Simulation summary

Formula	Space group	System	Functional	Specific surface energy [J/m²]
V4MoMn	#123	(110) surface	r²SCAN	2.47